Task: estimate the HSE06 on r2SCAN geometries result for a Zn atom (bonded to 4 O; 2.90 Å from the defect) (the higher in coupling of 2 such) at interstitial H (charge -1; as H on metal; nearest metals Zn at 1.6 Å, Zn at 1.8 Å, Ga at 2.8 Å, Zn at 2.9 Å and Zn at 2.9 Å) in Ga-Zn-O in the amorphous phase (Ga:Zn at. ratio 1:1) (remark: such values missed their lab check; a learned potential made the glass; usually not the lowest form at this charge; the sign means little, as η is near 1).
Answer: electric quadrupole interaction constant C_Q(⁶⁷Zn) 30.0 MHz